AgAl4 (#166), -2% [11-20] uniaxial strain | EAM (force field) | elastic strain energy: 1.931 meV/atom | longitudinal stress in uniaxial tension (+) or compression (−): -1.942 GPa
AgCNS (#58), -0.75% (001) biaxial strain | MACE-MPA-0 (machine-learned potential) | elastic strain energy: 0.245 meV/atom | ⟨σ_∥⟩ (tension positive): -0.251 GPa
ZnGa2SiAs4 (#121), -2% (100) biaxial strain | PET-OMAD-S (machine-learned potential) | elastic strain energy: 6.031 meV/atom | ⟨σ_∥⟩ (tension positive): -2.238 GPa
zinc-blende SiGe, +2.25% [110] uniaxial strain | SevenNet-l3i5 (machine-learned potential) | elastic strain energy: 3.560 meV/atom | longitudinal stress in uniaxial tension (+) or compression (−): 2.305 GPa
K2NiF4-type barium orthostannate, -0.8% (001) biaxial strain | optB88-vdW | elastic strain energy: 1.154 meV/atom | ⟨σ_∥⟩ (tension positive): -1.488 GPa
Mg2Pb3S5 (#166), -1% [1-100] uniaxial strain | DFT (LDA) | elastic strain energy: 0.555 meV/atom | longitudinal stress in uniaxial tension (+) or compression (−): -0.832 GPa
BeHgZn2S4 (#160), +0.75% [1-100] uniaxial strain | DFT-r2SCAN | elastic strain energy: 0.269 meV/atom | longitudinal stress in uniaxial tension (+) or compression (−): 0.583 GPa
BC8 silicon, (110)-plane biaxial strain: +1.5%, cell clamped out of plane | DFT-r2SCAN | elastic strain energy: 5.812 meV/atom | ⟨σ_∥⟩ (tension positive): 3.311 GPa
K2AgSb (#63), -2.25% [100] uniaxial strain, lateral dimensions fixed | DFT-PBEsol | elastic strain energy: 2.172 meV/atom | longitudinal stress in uniaxial tension (+) or compression (−): -0.961 GPa
Si2CSn (#42), +1.2% (001) biaxial strain | DFT-r2SCAN | elastic strain energy: 3.486 meV/atom | ⟨σ_∥⟩ (tension positive): 2.497 GPa
Ba2SeH2 (#139), +1% (100) biaxial strain | WC | elastic strain energy: 1.087 meV/atom | ⟨σ_∥⟩ (tension positive): 0.834 GPa
BaLaS2F (#129), +0.5% (100) biaxial strain | r2SCAN+D4 | elastic strain energy: 0.403 meV/atom | ⟨σ_∥⟩ (tension positive): 0.495 GPa
ZrNbAs (#139), (001)-plane biaxial strain: +1.6%, cell clamped out of plane | PET-OMAD-S (machine-learned potential) | elastic strain energy: 9.002 meV/atom | ⟨σ_∥⟩ (tension positive): 4.864 GPa
PdP2O6 (#53), +3% [100] uniaxial strain, lateral dimensions fixed | DFT-PBEsol | elastic strain energy: 5.419 meV/atom | longitudinal stress in uniaxial tension (+) or compression (−): 4.215 GPa
Sr2ScO3Cl (#129), -1.5% [110] uniaxial strain | SevenNet-l3i5+D3(BJ) (machine-learned potential) | elastic strain energy: 1.797 meV/atom | longitudinal stress in uniaxial tension (+) or compression (−): -2.303 GPa
B3As2Sb (#119), +2% (001) biaxial strain | DFT-r2SCAN | elastic strain energy: 10.02 meV/atom | ⟨σ_∥⟩ (tension positive): 5.173 GPa
YTaAs (#139), +1.5% (001) biaxial strain | DFT-HSE06 | elastic strain energy: 7.818 meV/atom | ⟨σ_∥⟩ (tension positive): 3.877 GPa
Si2N2O (Cmc21), +0.8% biaxial strain in the (100) plane | r2SCAN+D3(BJ)-ATM | elastic strain energy: 1.378 meV/atom | ⟨σ_∥⟩ (tension positive): 2.345 GPa
ZnAl2SeTe3 (#1), -2.25% [001] uniaxial strain, lateral dimensions fixed | r2SCAN+SOC | elastic strain energy: 3.582 meV/atom | longitudinal stress in uniaxial tension (+) or compression (−): -1.772 GPa
K4IBrCl2F4 (Amm2), -4.5% biaxial strain in the (001) plane | PET-OMAD-S (machine-learned potential) | elastic strain energy: 9.231 meV/atom | ⟨σ_∥⟩ (tension positive): -1.348 GPa
Hg2Zn2Se3Te (Cm), +2.4% biaxial strain in the (001) plane, other dimensions held | Stillinger-Weber (force field) | elastic strain energy: 12.11 meV/atom | ⟨σ_∥⟩ (tension positive): 2.904 GPa
Al3PSb2 (#44), +4.5% (001) biaxial strain | DFT-PBEsol | elastic strain energy: 26.89 meV/atom | ⟨σ_∥⟩ (tension positive): 3.528 GPa
SnSi3 (#164), +4.5% [0001] uniaxial strain, lateral dimensions fixed | DFT-PBEsol | elastic strain energy: 22.65 meV/atom | longitudinal stress in uniaxial tension (+) or compression (−): 6.650 GPa
marcasite FeS2 (Pnnm), +1.5% biaxial strain in the (001) plane, other dimensions held | DFT-PBEsol | elastic strain energy: 7.214 meV/atom | ⟨σ_∥⟩ (tension positive): 5.938 GPa
antifluorite dicalcium germanide, +0.75% (001) biaxial strain | PET-OMat-S (machine-learned potential) | elastic strain energy: 0.869 meV/atom | ⟨σ_∥⟩ (tension positive): 0.593 GPa
Be3MgSeTe3 (#160), -2.4% [0001] uniaxial strain, lateral dimensions fixed | GFN1-xTB (tight binding) | elastic strain energy: 7.376 meV/atom | longitudinal stress in uniaxial tension (+) or compression (−): -4.631 GPa
reidite (zirconium orthosilicate), +1.6% (001) biaxial strain | rigid-ion Morse (force field) | elastic strain energy: 9.316 meV/atom | ⟨σ_∥⟩ (tension positive): 9.104 GPa
BeO (F-43m), +2% biaxial strain in the (110) plane | MS-B86bl | elastic strain energy: 8.251 meV/atom | ⟨σ_∥⟩ (tension positive): 9.540 GPa
ZrSiC2 (#186), (0001)-plane biaxial strain: -2.25%, cell clamped out of plane | PET-OMat-S (machine-learned potential) | elastic strain energy: 15.46 meV/atom | ⟨σ_∥⟩ (tension positive): -8.504 GPa
In2GaTeSe2 (#156), -1.6% [11-20] uniaxial strain | PET-OMAD-S+D3(BJ) (machine-learned potential) | elastic strain energy: 1.329 meV/atom | longitudinal stress in uniaxial tension (+) or compression (−): -0.960 GPa
CoPd3 (#123), +1% (001) biaxial strain | DFT-HSE06 (remark: doubtful) | elastic strain energy: 1.477 meV/atom
Ag3AuTeSe (#146), (0001)-plane biaxial strain: +1.6%, cell clamped out of plane | revTPSS | elastic strain energy: 3.625 meV/atom | ⟨σ_∥⟩ (tension positive): 1.571 GPa